DFT (r2SCAN) run on PrB2O4Cl [P-1] finished: electron band mass = 2.20 m_e